{"compound": "Sc2Co5NiB4", "space_group": "Cmmm", "method": "MACE-MPA-0 (machine-learned potential)", "formation energy [eV/atom]": -0.55}
{"compound": "Bi2ScO4F", "space_group": "C2/m", "method": "RPA@r2SCAN", "formation energy [eV/atom]": -2.26}
{"compound": "Li2PbI4", "space_group": "C2/m", "method": "LAK", "remark": "doubtful: it includes the strain energy of another functional's geometry", "formation energy [eV/atom]": -1.27}
{"compound": "In4P2BiSb", "space_group": "P3m1", "method": "SOGGA", "formation energy [eV/atom]": 0.02}
{"compound": "Ag2GeS3", "space_group": "Cc", "method": "r2SCAN+SOC", "formation energy [eV/atom]": -0.31, "experiment": "Ag2GeS3 (Cmc21): formation enthalpy = -198 kJ/mol (298 K, EMF)"}
{"compound": "HfSn2S5Se", "space_group": "P3m1", "method": "RPA@r2SCAN", "remark": "doubtful: it includes the strain energy of another functional's geometry", "formation energy [eV/atom]": -0.94}
{"compound": "Sc3Ru2Rh", "space_group": "P-3m1", "method": "r2SCAN", "remark": "doubtful: it includes the strain energy of another functional's geometry", "formation energy [eV/atom]": -0.77}
{"compound": "MoNb3C2N2", "space_group": "P4/mmm", "method": "HSE06", "formation energy [eV/atom]": -0.63}
{"compound": "Sc2TiB6", "space_group": "P6/mmm", "method": "PBEsol", "formation energy [eV/atom]": -0.95}
{"compound": "Ba2NiSeO6", "space_group": "Fm-3m", "method": "PBEsol", "remark": "not the ground state", "formation energy [eV/atom]": -1.65}
{"compound": "SnCdS2", "space_group": "R-3m", "method": "PBEsol", "formation energy [eV/atom]": -0.50}
{"compound": "ZrHf2Ru3", "space_group": "P4/mmm", "method": "optB88-vdW", "remark": "doubtful: it includes the strain energy of another functional's geometry", "formation energy [eV/atom]": -0.77}